fluorinated rutile SnO2(110) slab with 9.3 surface F per nm², reaction Sn* + 4 F* + iPrOH(g) → Sn vacancy + SnF3(OiPr)(g) + HF(g) at a top Sn atom (originally bonded to 5 O and 1 F), 1.29 nm^2 surface supercell
functional: ωB97M-V//r2SCAN+rVV10
remark: r2SCAN+rVV10 missed its lab check on which materials etch; sensitive to the slab's thickness
overall reaction energy per atom removed: 6.10 eV

aqueous cleavage of the Ge-O bond of GeH2(GeH3)-OH (a cluster model of germanium) by water, associative route in pure H₂O, 3 explicit waters in addition to the reactants
functional: ωB97M-V/C-PCM//B3LYP-D4
remark: this method missed its lab check
Gibbs energy barrier at 25 °C (largest rise from the reactants or any minimum reached first): 108.5 kJ/mol
log10 of the Eyring rate per bond in s⁻¹ (25 °C, in pure water): -6.2

SiH2Cl2(ad) → SiHCl2(ad) + H(ad) on Co/Si-terminated CoSi(100) precovered with CO at 3.4 × 10¹⁴ cm⁻², cell cross-section 1.17 nm^2
functional: RPBE//rev-vdW-DF2
remark: not checked against measurements
reaction energy (each species adsorbed separately): 0.20 eV

Si–O bond cleavage by HF in the low-k organosilicate cluster model Si(CH3)(OH)2-OSiH3 in aqueous solution, 1 additional explicit water molecule(s), etchant 1 mol/L, associative pathway
functional: PBE0-D3(BJ)/SMD//B3LYP-D4
remark: this method missed its lab check; the change with temperature is unreliable
log10 of the Eyring rate per bond in s⁻¹ (80 °C, 1 mol/L of etchant): -1.6

B-niobium pentoxide, interstitial potassium atom, each chemical potential set to the energy per atom of the pure element
functional: HSE06
remark: a lower state may be missing; not checked against measurements
formation energy with Fermi level in mid gap: -0.19 eV
most stable charge with Fermi level in mid gap: 1 e
formation energy with Fermi level at valence band top (charge +1): -2.23 eV

initially clean Mo(110) with 10.7 S atoms added per nm², recoil ejection of S from the surface, S recoil perpendicular to and away from the surface, outermost site, 3 S–Mo surface bonds, cell area 0.84 nm², 0 K
functional: r2SCAN
mean length of its S-Mo bonds to the surface (before the kick): 2.38 Å
Bader charge of the kicked S (before the kick): -0.55 e
mean Bader charge of the Mo bonded to it (before the kick): 0.53 e

2H-MoS2 (P63/mmc), Nb on Mo's site next to a vacancy of S, 2H polytype, at the measured lattice, charge -1, atom: Nb with 5 S at 2.41 to 2.43 Å and 2 Mo at 3.09 Å, part of the defect
functional: HSE06 ΔSCF on r2SCAN geometries
remark: such values missed their lab check, which had only other elements
core-level Nb 3d binding-energy shift (relative to Nb on Mo's site at charge -1): 0.06 eV

a single Ta adatom on Cu(100) under 1.5% of biaxial compression
functional: transition-state theory on RPBE with r2SCAN+rVV10's prefactor
remark: not checked against measurements; functionals disagree on its spin
rate per path of hopping in the easiest direction (25 °C): 1.8 s⁻¹
rate per path of hopping in the easiest direction (100 °C): 510 s⁻¹
rate per path of hopping in the easiest direction (250 °C): 310000 s⁻¹
rate per path of hopping in the easiest direction (400 °C): 1.1e+07 s⁻¹

Ge on Si's site near the interface of pseudomorphic Si0.75Ge0.25 on Si(001), 3.4 Å into the Si from interface 1, at a site bonded to 4 Si, Fermi level at the VBM of Si0.75Ge0.25, against Ge and Si
functional: HISS
remark: one site in one model; not checked against measurements
formation energy (charge 0): 0.01 eV

O dangling bond (backed by one Si) with added H near the interface of SiO2 on Si0.5Ge0.5(001) strained to Si, d_int = 5.5 Å (in a-SiO2, from interface #1)
functional: r2SCAN
remark: one site in one model; a lower structure may be missing; the same calculation in HSE06 missed its lab check
binding energy (positive if bound) relative to interstitial H 5.4 Å into the amorphous SiO2 (Fermi level at the VBM of Si0.5Ge0.5): 3.76 eV
binding energy (positive if bound) relative to interstitial H 5.4 Å into the amorphous SiO2 (Fermi level at mid-gap of Si0.5Ge0.5): 3.62 eV
binding energy (positive if bound) relative to interstitial H 5.4 Å into the amorphous SiO2 (Fermi level at the CBM of Si0.5Ge0.5): 3.20 eV

aqueous-phase HF attack that cleaves the Hf–O bond of the Hf-silicate model cluster Hf(OH)3-OSi(OH)3, pathway with the entering group first bound to the metal, at 1 M etchant with 3 more explicit waters
functional: ωB97M-V/SMD//B3LYP-D4
remark: this method missed its lab check; the metal has fewer neighbors than in many solids, so may react far more easily than its film; the metal may hold too few waters; ωB97M-V's barriers on metals are below measured ones; forms with a further bridge, which can be much lower, were left out
gas-phase electronic part of the Gibbs energy barrier at 25 °C: 42.1 kJ/mol
continuum solvation part of the Gibbs energy barrier at 25 °C: 18.2 kJ/mol
entropic (-TΔS) part of the Gibbs energy barrier at 25 °C: 4.4 kJ/mol

the aqueous reaction HOCl + Si(OH)2(SiH3)2 → HCl + Si(OH)2(SiH3)(OSiH3), undissociated molecules at 1 mol/L in pure water, no explicit solvent
functional: ωB97M-V/SMD//B3LYP-D4
remark: checked against only a few measurements
Gibbs energy of reaction at 25 °C: -461.3 kJ/mol
electronic energy of reaction: -466.3 kJ/mol